Calculated properties

Compound	System	Theory	Remark	Result
reaction Ru(acac)3* → Ru(CH3C(O)CC(CH3)O)(acac)2* + H* on Al-terminated RuAl(100) precovered with 1.2 acac per nm²	1.61 nm² cell, acac: acetylacetonate	optB88-vdW//rev-vdW-DF2	the same calculation in rev-vdW-DF2 missed its lab check on clean surfaces' barriers; the barrier may be too high, as the path starts above the reactants' lowest state; any barrier to entering the layer is left out	transition-state energy referenced to the vapour-phase reactant -1.97 eV
surface reaction HCl(ads) → Cl(ads) + H(ads) on tetragonal MoSi₂(112) (Si-terminated, O precoverage 14.5 nm⁻²)	1.24 nm² cell	optB88-vdW//rev-vdW-DF2	the same calculation in rev-vdW-DF2 missed its lab check on clean surfaces' barriers; the layer has a lower arrangement that the search missed; the surface itself rearranges; the layer rearranges into a higher form than its reference, and a lower one may exist; may include a further rebuilding of the surface	transition-state energy referenced to the vapour-phase reactant 0.16 eV; difference in gas-referenced transition-state energy between the covered and clean surfaces (covered − clean) 0.21 eV
the reaction cyclo[CH2CH2CH2CH2CH2CH2CH2CH2]* → cyclo[CH2CH2CH2CH2CH2CH2CH2CH]* + H* on Si-terminated IrSi(011) (axes b < a < c)	-	RPBE//rev-vdW-DF2	-	transition-state energy referenced to the vapour-phase reactant 1.42 eV
the reaction Rh(acac)(cod)* → Rh(CH3C(O)CHC(CH2)O)(cod)* + H* on Rh(111) precovered with 0.6 acac per nm²	1.57 nm² cell, acac: acetylacetonate, cod: 1,5-cyclooctadiene	r²SCAN+rVV10//rev-vdW-DF2	the same calculation in rev-vdW-DF2 missed its lab check on clean surfaces' barriers; any barrier to entering the layer is left out; the slab's lower magnetic state isn't used	transition-state energy referenced to the vapour-phase reactant -2.96 eV
dissociation step O₂(a) → 2 O(a) on Ir(111) bearing an adlayer of 1.2 EtCp per square nanometre	1.61 nm² cell	rev-vdW-DF2	this method missed its lab check on clean surfaces' barriers; any barrier to entering the layer is left out	transition-state energy referenced to the vapour-phase reactant -1.47 eV
the reaction HCOOH* → COOH* + H* on Ru(0001) precovered with 1.3 PhEt per nm²	1.59 nm² cell, PhEt: ethylbenzene	RPBE//rev-vdW-DF2	any barrier to entering the layer is left out	transition-state energy referenced to the vapour-phase reactant 0.84 eV
the reaction SiF2* → SiF* + F* on Si-terminated C54-TiSi2(111) precovered with 17.6 Si per nm²	1.36 nm² cell	RPBE//rev-vdW-DF2	the layer has a lower arrangement that the search missed; the barrier may be far too high, as the path may not begin at the reactant's lowest pose; the surface itself rearranges; the layer rearranges into a lower form than its reference; the search may have missed a lower arrangement of the layer	transition-state energy referenced to the vapour-phase reactant -0.43 eV; difference in gas-referenced transition-state energy between the covered and clean surfaces (covered − clean) -0.30 eV
Al(CH₂CHCH₂)(C₂H₅)₂(a) → Al(C₂H₅)₂(a) + CH₂CHCH₂(a), CoAl(110), Al/Co termination	-	r²SCAN+rVV10//rev-vdW-DF2	the same calculation in rev-vdW-DF2 missed its lab check; the saddle has no imaginary mode on a rigid slab; the slab's lower magnetic state isn't used	transition-state energy referenced to the vapour-phase reactant -2.95 eV
the reaction AlH2I* → AlH2* + I* on Mo(110)	-	RPBE//rev-vdW-DF2	-	transition-state energy referenced to the vapour-phase reactant -2.79 eV
the reaction SiI3OC(CH3)(CHC(CH3)(O))* → acac* + SiI3* on Si-terminated PtSi(011) (axes b < a < c)	acac: acetylacetonate	RPBE//rev-vdW-DF2	only an estimate, as no saddle converged	transition-state energy referenced to the vapour-phase reactant 0.06 eV
*CH₃CH₂CH₃ → *CH₃CH₂CH₂ + *H on Mo₃Si(110) (Si-terminated)	-	RPBE//rev-vdW-DF2	the barrier may be too low, as DFT didn't follow the whole path	transition-state energy referenced to the vapour-phase reactant 1.56 eV
*SiI₄ → *SiI₃ + *I on CoSi₂(111) (Si-terminated)	-	RPBE//rev-vdW-DF2	-	transition-state energy referenced to the vapour-phase reactant 0.69 eV
reaction CoCp2* → Co(cyclo[CCHCHCHCH])(Cp)* + H* on Co/Si-terminated CoSi(100) precovered with 20.5 Co per nm²	1.56 nm² cell	RPBE//rev-vdW-DF2	may include the slab's own magnetism	transition-state energy referenced to the vapour-phase reactant 0.81 eV; difference in gas-referenced transition-state energy between the covered and clean surfaces (covered − clean) 0.71 eV
the reaction CH3NH2* → CH3* + NH2* on Si-terminated NbSi2(10-12)	-	rev-vdW-DF2	this method missed its lab check	transition-state energy referenced to the vapour-phase reactant 0.61 eV
elementary step SiI₃N(C(CH₃)(NCH₃))(CH₃)* → SiI₃* + Me-amd* over Si-terminated RhSi(011) (structure type MnP, b < a < c setting)	Me-amd: N,N'-dimethylacetamidinate	optB88-vdW//rev-vdW-DF2	the same calculation in rev-vdW-DF2 missed its lab check; only an estimate, as no saddle converged; a reactant or product has no intact minimum; further bonds break past the saddle	transition-state energy referenced to the vapour-phase reactant -1.17 eV
reaction Cu(acac)2* → Cu(CH3C(O)CHC(CH2)O)(acac)* + H* on Al-terminated θ-CuAl2(001) precovered with 1.1 acac per nm²	1.83 nm² cell, acac: acetylacetonate	optB88-vdW//rev-vdW-DF2	the same calculation in rev-vdW-DF2 missed its lab check on clean surfaces' barriers	transition-state energy referenced to the vapour-phase reactant -4.37 eV